{"compound": "iron germanide (Fe13Ge2)", "space_group": "C2/m", "method": "DFT-r2SCAN", "shear modulus μ [GPa]": 78, "elastic modulus [GPa]": 202}
{"compound": "intermetallic EuHg3", "space_group": "P63/mmc", "method": "DFT-r2SCAN", "shear modulus μ [GPa]": 13, "elastic modulus [GPa]": 35}
{"compound": "manganese antimonate", "space_group": "P-31m", "method": "r2SCAN+U", "shear modulus μ [GPa]": 60, "elastic modulus [GPa]": 156}
{"compound": "α-manganese sulfide", "method": "DFT-r2SCAN", "shear modulus μ [GPa]": 48, "elastic modulus [GPa]": 120}
{"compound": "lanthanum silver oxide (LaAgO2)", "space_group": "R-3m", "method": "DFT-r2SCAN", "shear modulus μ [GPa]": 23, "elastic modulus [GPa]": 64}
{"compound": "cadmium vanadium oxide (CdVO3)", "space_group": "Pnma", "method": "DFT-r2SCAN", "shear modulus μ [GPa]": 34, "elastic modulus [GPa]": 92}
{"compound": "TiFeCoGe", "space_group": "F-43m", "method": "DFT-r2SCAN", "shear modulus μ [GPa]": 108, "elastic modulus [GPa]": 270}
{"compound": "CuC5H6O4·H2O", "space_group": "P21/c", "method": "r2SCAN+U+rVV10", "shear modulus μ [GPa]": 12, "elastic modulus [GPa]": 32}